Computed values

crystal	space group	system	theory	surface energy [J/m²]
Er3 N1 Zn1	Pnma, #62	(101) slab	r2SCAN	1.35
Ge2 Ni4 Zr1	P42/mnm, #136	(100) slab, without spin polarization	LDA	2.31
TiNiSi-type NbOsSi	-	(101) slab	r2SCAN	2.55
Cu2Te2Se	P-1	(011) surface	r2SCAN	0.20
Pt1 Ta4 Zn2	P6/mmm, #191	(11-21) slab	r2SCAN	2.53
B2 VMn	-	(100) slab	r2SCAN	2.25
Al2 N4 Si1 Zn1	Pmc21, #26	(102) slab	r2SCAN	2.88
La2 O1 S1	R-3m, #166	(10-17) slab	r2SCAN	0.86
Ag2 Ru1 Ti1 V4	P4/nmm, #129	(001) slab	PBEsol	1.09
ThHfO4	C2/c	(121) surface	r2SCAN	1.26
C1 Lu2 N6 Si4	P21/c, #14	(010) slab	r2SCAN	1.87
As1 Ca2 Li1 Se1	P63/mmc, #194	(10-12) slab	r²SCAN+rVV10	0.92